Computed values

r2SCAN predicts that AlN in P63mc (wurtzite structure, in compression along [2-1-10], other stresses relaxed) (remark: past the first instability in r2SCAN) has a distance between the Al-N neighbours that the load stretches most (at 14% compressive strain) of 1.860 Å.